DFT results

Ir2Ge3 (R-3c) by r²SCAN → unscreened plasma frequency 3.34 eV, root mean square (RMS) electron velocity on the Fermi surface 3.33 ×10⁵ m/s, product of electrical resistivity ρ and carrier mean free path λ 17.9 ×10⁻¹⁶ Ω m², minimum plasma frequency 2.66 eV, ω_p,max 3.64 eV, best-axis ρλ 16.2 ×10⁻¹⁶ Ω m²
Y3Mg2In4 (C2/m, no. 12) by r²SCAN → unscreened plasma frequency 3.51 eV, root mean square (RMS) electron velocity on the Fermi surface 4.85 ×10⁵ m/s, product of electrical resistivity ρ and carrier mean free path λ 20.5 ×10⁻¹⁶ Ω m², minimum plasma frequency 3.16 eV, ω_p,max 3.99 eV, best-axis ρλ 16.4 ×10⁻¹⁶ Ω m²
Mg3Au2Ga3 (Cmcm, no. 63) by r²SCAN → unscreened plasma frequency 5.34 eV, root mean square (RMS) electron velocity on the Fermi surface 7.92 ×10⁵ m/s, product of electrical resistivity ρ and carrier mean free path λ 15.0 ×10⁻¹⁶ Ω m², minimum plasma frequency 4.11 eV, ω_p,max 6.16 eV, best-axis ρλ 12.1 ×10⁻¹⁶ Ω m²
Pd3Sn2Sb (Cmcm, no. 63) by r²SCAN → unscreened plasma frequency 5.41 eV, root mean square (RMS) electron velocity on the Fermi surface 7.11 ×10⁵ m/s, product of electrical resistivity ρ and carrier mean free path λ 13.6 ×10⁻¹⁶ Ω m², minimum plasma frequency 5.30 eV, ω_p,max 5.55 eV, best-axis ρλ 11.3 ×10⁻¹⁶ Ω m²
VMn2B4 (Immm) by r²SCAN → unscreened plasma frequency 3.95 eV, root mean square (RMS) electron velocity on the Fermi surface 4.40 ×10⁵ m/s, product of electrical resistivity ρ and carrier mean free path λ 14.5 ×10⁻¹⁶ Ω m², minimum plasma frequency 3.48 eV, ω_p,max 4.18 eV, best-axis ρλ 12.3 ×10⁻¹⁶ Ω m²
Ca5Ag2Sb (I4/mcm, no. 140) by r²SCAN → unscreened plasma frequency 2.09 eV, root mean square (RMS) electron velocity on the Fermi surface 3.23 ×10⁵ m/s, product of electrical resistivity ρ and carrier mean free path λ 38.8 ×10⁻¹⁶ Ω m², minimum plasma frequency 2.03 eV, ω_p,max 2.20 eV, best-axis ρλ 36.4 ×10⁻¹⁶ Ω m²
Sc3PdPtIn3 (P-6) by r²SCAN → unscreened plasma frequency 3.80 eV, root mean square (RMS) electron velocity on the Fermi surface 4.42 ×10⁵ m/s, product of electrical resistivity ρ and carrier mean free path λ 16.8 ×10⁻¹⁶ Ω m², minimum plasma frequency 2.92 eV, ω_p,max 5.13 eV, best-axis ρλ 9.84 ×10⁻¹⁶ Ω m²
perovskite LiNiH3 by r²SCAN → unscreened plasma frequency 6.29 eV, root mean square (RMS) electron velocity on the Fermi surface 8.57 ×10⁵ m/s, product of electrical resistivity ρ and carrier mean free path λ 10.8 ×10⁻¹⁶ Ω m²
MoZn7 (Fm-3m, no. 225) by r²SCAN → unscreened plasma frequency 4.51 eV, root mean square (RMS) electron velocity on the Fermi surface 6.40 ×10⁵ m/s, product of electrical resistivity ρ and carrier mean free path λ 16.2 ×10⁻¹⁶ Ω m²
CuSnAs2 (Pmn21) by r²SCAN → unscreened plasma frequency 3.68 eV, root mean square (RMS) electron velocity on the Fermi surface 5.29 ×10⁵ m/s, product of electrical resistivity ρ and carrier mean free path λ 20.9 ×10⁻¹⁶ Ω m², minimum plasma frequency 3.09 eV, ω_p,max 4.14 eV, best-axis ρλ 16.8 ×10⁻¹⁶ Ω m²
Pt2AlSi (P21/m, no. 11) by r²SCAN → unscreened plasma frequency 6.42 eV, root mean square (RMS) electron velocity on the Fermi surface 9.21 ×10⁵ m/s, product of electrical resistivity ρ and carrier mean free path λ 11.7 ×10⁻¹⁶ Ω m², minimum plasma frequency 5.37 eV, ω_p,max 7.49 eV, best-axis ρλ 8.42 ×10⁻¹⁶ Ω m²
CuHgCr4S8 (F-43m, no. 216) by r²SCAN → unscreened plasma frequency 1.43 eV, root mean square (RMS) electron velocity on the Fermi surface 1.87 ×10⁵ m/s, product of electrical resistivity ρ and carrier mean free path λ 47.8 ×10⁻¹⁶ Ω m², spin polarization of the current 96 %
Mg5ZrPd6 (Immm, no. 71) by r²SCAN → unscreened plasma frequency 4.69 eV, root mean square (RMS) electron velocity on the Fermi surface 5.63 ×10⁵ m/s, product of electrical resistivity ρ and carrier mean free path λ 13.7 ×10⁻¹⁶ Ω m², minimum plasma frequency 4.27 eV, ω_p,max 5.29 eV, best-axis ρλ 11.4 ×10⁻¹⁶ Ω m²
CaPdPt2B (P4/mmm, no. 123) by r²SCAN → unscreened plasma frequency 4.05 eV, root mean square (RMS) electron velocity on the Fermi surface 4.52 ×10⁵ m/s, product of electrical resistivity ρ and carrier mean free path λ 17.5 ×10⁻¹⁶ Ω m², minimum plasma frequency 3.99 eV, ω_p,max 4.18 eV, best-axis ρλ 17.4 ×10⁻¹⁶ Ω m²
MgRhIn (P42/mmc) by r²SCAN → unscreened plasma frequency 5.95 eV, root mean square (RMS) electron velocity on the Fermi surface 9.45 ×10⁵ m/s, product of electrical resistivity ρ and carrier mean free path λ 13.4 ×10⁻¹⁶ Ω m², minimum plasma frequency 4.35 eV, ω_p,max 6.61 eV, best-axis ρλ 10.9 ×10⁻¹⁶ Ω m²
RhPtZn (Cm, no. 8) by r²SCAN → unscreened plasma frequency 5.76 eV, root mean square (RMS) electron velocity on the Fermi surface 5.85 ×10⁵ m/s, product of electrical resistivity ρ and carrier mean free path λ 8.99 ×10⁻¹⁶ Ω m², minimum plasma frequency 4.60 eV, ω_p,max 7.25 eV, best-axis ρλ 5.79 ×10⁻¹⁶ Ω m²
Pd2CuAg2 (C2/c, no. 15) by r²SCAN → unscreened plasma frequency 5.49 eV, root mean square (RMS) electron velocity on the Fermi surface 7.49 ×10⁵ m/s, product of electrical resistivity ρ and carrier mean free path λ 12.7 ×10⁻¹⁶ Ω m², minimum plasma frequency 5.36 eV, ω_p,max 5.62 eV, best-axis ρλ 12.0 ×10⁻¹⁶ Ω m²
Zr2Se3 (C2/c) by r²SCAN → unscreened plasma frequency 3.92 eV, root mean square (RMS) electron velocity on the Fermi surface 5.53 ×10⁵ m/s, product of electrical resistivity ρ and carrier mean free path λ 18.8 ×10⁻¹⁶ Ω m², minimum plasma frequency 2.39 eV, ω_p,max 4.97 eV, best-axis ρλ 12.1 ×10⁻¹⁶ Ω m²
Hf2TiS4 (C2/m, no. 12) by r²SCAN → unscreened plasma frequency 2.06 eV, root mean square (RMS) electron velocity on the Fermi surface 2.98 ×10⁵ m/s, product of electrical resistivity ρ and carrier mean free path λ 40.2 ×10⁻¹⁶ Ω m², minimum plasma frequency 1.64 eV, ω_p,max 2.57 eV, best-axis ρλ 28.3 ×10⁻¹⁶ Ω m²
La2Rh2Sb (Immm, no. 71) by r²SCAN → unscreened plasma frequency 3.23 eV, root mean square (RMS) electron velocity on the Fermi surface 4.50 ×10⁵ m/s, product of electrical resistivity ρ and carrier mean free path λ 22.7 ×10⁻¹⁶ Ω m², minimum plasma frequency 2.11 eV, ω_p,max 4.54 eV, best-axis ρλ 12.6 ×10⁻¹⁶ Ω m²
LaYNi4Sn2 (P-6m2) by r²SCAN → unscreened plasma frequency 4.65 eV, root mean square (RMS) electron velocity on the Fermi surface 4.77 ×10⁵ m/s, product of electrical resistivity ρ and carrier mean free path λ 11.9 ×10⁻¹⁶ Ω m², minimum plasma frequency 3.79 eV, ω_p,max 5.02 eV, best-axis ρλ 10.3 ×10⁻¹⁶ Ω m²
MgRh2ZnGa2 (P-3m1, no. 164) by r²SCAN → unscreened plasma frequency 6.32 eV, root mean square (RMS) electron velocity on the Fermi surface 8.11 ×10⁵ m/s, product of electrical resistivity ρ and carrier mean free path λ 10.1 ×10⁻¹⁶ Ω m², minimum plasma frequency 5.78 eV, ω_p,max 6.58 eV, best-axis ρλ 9.53 ×10⁻¹⁶ Ω m²
Sc3Pd4Si4 (Immm, no. 71) by r²SCAN → unscreened plasma frequency 2.94 eV, root mean square (RMS) electron velocity on the Fermi surface 3.36 ×10⁵ m/s, product of electrical resistivity ρ and carrier mean free path λ 21.8 ×10⁻¹⁶ Ω m², minimum plasma frequency 2.27 eV, ω_p,max 3.43 eV, best-axis ρλ 17.8 ×10⁻¹⁶ Ω m²
CaCu3Zn2 (P6/mmm) by r²SCAN → unscreened plasma frequency 6.91 eV, root mean square (RMS) electron velocity on the Fermi surface 9.02 ×10⁵ m/s, product of electrical resistivity ρ and carrier mean free path λ 9.84 ×10⁻¹⁶ Ω m², minimum plasma frequency 5.95 eV, ω_p,max 8.50 eV, best-axis ρλ 6.90 ×10⁻¹⁶ Ω m²
In2Ga6Sn (P-3m1, no. 164) by r²SCAN → unscreened plasma frequency 6.55 eV, root mean square (RMS) electron velocity on the Fermi surface 10.2 ×10⁵ m/s, product of electrical resistivity ρ and carrier mean free path λ 12.4 ×10⁻¹⁶ Ω m², minimum plasma frequency 5.98 eV, ω_p,max 6.82 eV, best-axis ρλ 11.6 ×10⁻¹⁶ Ω m²
BaPt4Ga2 (P42/mnm, no. 136) by r²SCAN → unscreened plasma frequency 4.11 eV, root mean square (RMS) electron velocity on the Fermi surface 4.95 ×10⁵ m/s, product of electrical resistivity ρ and carrier mean free path λ 15.8 ×10⁻¹⁶ Ω m², minimum plasma frequency 3.05 eV, ω_p,max 5.67 eV, best-axis ρλ 8.96 ×10⁻¹⁶ Ω m²
BaPdH4 (Cmcm, no. 63) by r²SCAN → unscreened plasma frequency 3.66 eV, root mean square (RMS) electron velocity on the Fermi surface 5.10 ×10⁵ m/s, product of electrical resistivity ρ and carrier mean free path λ 20.8 ×10⁻¹⁶ Ω m², minimum plasma frequency 2.08 eV, ω_p,max 5.01 eV, best-axis ρλ 14.2 ×10⁻¹⁶ Ω m²
Sc4Se3S2 (C2/m, no. 12) by r²SCAN → unscreened plasma frequency 3.15 eV, root mean square (RMS) electron velocity on the Fermi surface 4.45 ×10⁵ m/s, product of electrical resistivity ρ and carrier mean free path λ 23.2 ×10⁻¹⁶ Ω m², minimum plasma frequency 2.83 eV, ω_p,max 3.36 eV, best-axis ρλ 21.3 ×10⁻¹⁶ Ω m²
W3Mo5 (Amm2) by r²SCAN → unscreened plasma frequency 6.93 eV, root mean square (RMS) electron velocity on the Fermi surface 7.87 ×10⁵ m/s, product of electrical resistivity ρ and carrier mean free path λ 9.02 ×10⁻¹⁶ Ω m², minimum plasma frequency 6.92 eV, ω_p,max 6.93 eV, best-axis ρλ 9.01 ×10⁻¹⁶ Ω m²
Y6MgS8 (Fm-3m, no. 225) by r²SCAN → unscreened plasma frequency 4.72 eV, root mean square (RMS) electron velocity on the Fermi surface 9.02 ×10⁵ m/s, product of electrical resistivity ρ and carrier mean free path λ 20.3 ×10⁻¹⁶ Ω m²
Sc4Ir2Pd (R-3m) by r²SCAN → unscreened plasma frequency 4.09 eV, root mean square (RMS) electron velocity on the Fermi surface 4.85 ×10⁵ m/s, product of electrical resistivity ρ and carrier mean free path λ 14.7 ×10⁻¹⁶ Ω m², minimum plasma frequency 4.06 eV, ω_p,max 4.17 eV, best-axis ρλ 14.0 ×10⁻¹⁶ Ω m²
Y2BiAs (P63/mmc, no. 194) by r²SCAN+rVV10 → unscreened plasma frequency 2.26 eV, root mean square (RMS) electron velocity on the Fermi surface 5.71 ×10⁵ m/s, product of electrical resistivity ρ and carrier mean free path λ 57.0 ×10⁻¹⁶ Ω m², minimum plasma frequency 1.62 eV, ω_p,max 2.51 eV, best-axis ρλ 47.5 ×10⁻¹⁶ Ω m²